Calculated properties

We ran PBEsol on r²SCAN+rVV10 geometries on the 8-formula-unit anatase TiO2 supercell with 1 Ce substituted for Ti (stress-free, space group Cmm2, the ideal anatase cell's axes a ≤ b) (remark: not checked against measurements; functionals give different space groups) and found that its a-axis Born effective charge averaged over the O atoms is -3.23 e, its mean Born effective charge Z*bb of O is -3.12 e and its average Born effective charge of O along the c axis is -2.77 e. We ran hybrid DFT (HSE06) on Ru_Hf in CdI2-type hafnium disulfide and found that its zero-phonon energy for electron capture at a centre of charge 0 is 1.24 eV, its Franck–Condon relaxation energy on electron trapping by the 0 charge state is 0.33 eV, its average phonon energy ⟨ħω⟩ for electron trapping at a defect of charge 0 is 31 meV, its lower limit on the Huang–Rhys factor for electron capture by a center of charge 0 is 10.8, its configuration-coordinate crossing-point barrier for electron capture by the 0 charge state is 0.62 eV and its emission peak energy for radiative electron capture in charge state 0 is 0.91 eV. We ran DFT (r2SCAN) on cleavage on the (111) plane of C [Fd-3m] (cut between atomic planes 1.54 Å apart) (remark: not checked against measurements) and found that its relaxed work of separation W_sep in the 1×1 surface cell (both surfaces combined) is 9.86 J/m2, its rigid decohesion energy (sum over both surfaces, no relaxation) is 11.43 J/m2, its peak tensile stress in unrelaxed cleavage is 106.8 GPa, its displacement jump at peak traction is 0.45 Å and its unrelaxed work of separation per bond broken is 3.91 eV. We ran PBE0-D3(BJ)/SMD//B3LYP-D4 on bond-breaking attack by aqueous OH⁻, with N(CH3)4⁺ present, on the Si–O bond of the low-k SiOCH model cluster Si(OSiH3)2(CH3)–OSiH3 (associative mechanism, 3 additional explicit waters, preformed etchant complex at 1 mol/L) (remark: this method missed its lab check) and found that its maximum Gibbs energy rise from the reactants or any minimum to a later transition state at 25 °C is 59.9 kJ mol⁻¹ and its log10 of the pseudo-first-order Eyring rate constant per bond in s⁻¹ at 25 °C and 1 mol/L preassociated etchant is 2.3. We ran DFT (r2SCAN) on an In atom (bonded to 6 O at 2.09 to 2.48 Å) in In-Zn-O in the amorphous phase (In:Zn at. ratio 1:1) (defect-free quenched configuration #2) (remark: such values missed their lab check, which had only other elements; a learned potential made the glass) and found that its ¹¹⁵In NMR quadrupolar coupling parameter C_Q is 321 MHz and its η (EFG) is 0.67. We ran r²SCAN+rVV10 on the band of the antisymmetric N-H stretch of weakly hydrogen-bonded NH2 bonded to Si (2 modes per cell) at the reacting site before the step N-H* + SiMe3Cl → N-SiMe3* + HCl on β-Si3N4(0001) (NH2: 6.0 nm⁻², NH: 6.0 nm⁻²) (in-plane cell area of 1.5 nm²) (remark: such values missed their lab check in r2SCAN+rVV10; rough for a hydrogen-bonded group) and found that its band position with Morse anharmonic correction is 3441 cm⁻¹. We ran ωB97M-V//ωB97X-D3(BJ) on the gas-phase dissociation TiCpBr3⁺ → TiBr3⁺ + Cp (remark: not checked against measurements) and found that its E_diss at 0 K is 2.70 eV. We ran hybrid DFT (HSE06) on N_i in wurtzite gallium nitride [P63mc] (net magnetization 1 μB (q = 0), 0 μB (q = -1)) and found that its configuration coordinate displacement ΔQ for the 0/-1 transition is 1.45 amu^½ Å and its largest single-atom relaxation between charge states 0 and -1 is 0.11 Å. When a C atom (bonded to 3 H and Hf; one of 2 alike) of gaseous bis(cyclopentadienyl)dimethylhafnium (HfCp2Me2) (gas phase, single molecule) is calculated with PBEsol ΔSCF on r²SCAN+rVV10 geometries (remark: its lab check passed, but lacked some of these elements), the C 1s BE (vs. E_vac, one-point calibration to experiment) is 288.56 eV and the C 1s XPS peak shift in binding energy, referenced to C with 4 bonded H neighbours in CH4 vapour is -2.28 eV. When the F_i–Ge_Si complex in low quartz (silica) (charge 0, spin 1/2, about C1 symmetry, nucleus: Si with 4 O at 1.60 to 1.67 Å, 1.67 Å from the atom with the most spin) is calculated with r²SCAN on HSE06 geometries (remark: HSE06, which gave the structure, may spread the hole too far; the isotropic part lacks core polarization), the isotropic ²⁹Si hyperfine parameter A_iso is 26.0 MHz and the A_dip(²⁹Si) (A∥ = A_iso + 2A_dip) is -0.57 MHz. We ran RPBE//rev-vdW-DF2 on COH(a) → CO(a) + H(a) on the Mo(110) facet and found that its activation barrier relative to the adsorbed reactant is 0.98 eV. We ran CCSD(T)//PBE0-D3(BJ) on the gas-phase reaction TaH → Ta + H (remark: not checked against measurements; spin-orbit coupling is treated only roughly; a ground state's spin is unsure) and found that its bond dissociation enthalpy (BDE) at 298 K is 221.5 kJ mol⁻¹. When the removal of one surface atom as HfF4(g) on rearranged fluorinated m-HfO2(-111) with surface F, after 2.3 O/nm² are each replaced by 2 F (surface area of 1.31 nm² per cell) is calculated with HSE06//r²SCAN+rVV10 (remark: not checked against measurements; a rebuilt layer, which a real surface needn't reach; an upper bound), the E_rem, lowest value among the sites found, any ligands sourced from the surface is 2.15 eV. We ran ωB97X-D3(BJ) on gaseous Ru(CH3O)Cp and found that its electric dipole moment is 1.23 D. When the gas-phase dissociation Ir(cod) → Ir + cod (cod: 1,5-cyclooctadiene) is calculated with B2GP-PLYP-D3(BJ)//ωB97X-D3(BJ) (remark: not checked against measurements; includes a large, rough spin-orbit shift), the energy required to break the bond at T = 0 K is 3.52 eV. When gaseous InMe2(SMe) (name: (methanethiolato)dimethylindium) is calculated with ωB97X-D3(BJ), the In–C interatomic distance (central atom to ligand) is 2.139 Å, the In-S internuclear distance is 2.379 Å, the angle C-In-C is 131 deg, the minimum bond angle θ(C–In–S) is 114 deg and the largest angle subtended at In by C and S is 115 deg.